DFT results

compound; case; functional; remark; activation barrier from the adsorbed reactant [eV]
the reaction CH3CH2CH2CH2* → CH3CH2CH2CH* + H* on Ru(10-11); -; r2SCAN+rVV10//rev-vdW-DF2; the same calculation in rev-vdW-DF2 missed its lab check; 0.39
reaction Mo(CH2CHCH2)Cp(CO)2* → Mo(CH2CHCH2)(CO)2* + (Cp)* on Mo(110) precovered with 11.4 H per nm²; 1.75 nm² cell; rev-vdW-DF2; "this method missed its lab check on clean surfaces' barriers; an adsorbed state may be short-lived; a lower path may have been missed; only an estimate, as no saddle converged; DFT didn't follow the whole path"; 3.55
the reaction cyclo[CH(O)CHCHCHCH]* → (Cp)* + O* on Rh(211); -; optB88-vdW//rev-vdW-DF2; the same calculation in rev-vdW-DF2 missed its lab check; 0.54